DFT results

vdW-DF-cx gives orthorhombic TlNa2Bi intermetallic in No. 59 (remark: without LO-TO splitting) a highest phonon wavenumber at q = 0 (without LO–TO splitting) of 175 cm⁻¹.
r2SCAN predicts that trigonal barium lead telluride (BaPb2Te3) in No. 164 has a computed bandgap energy of 1.61 eV.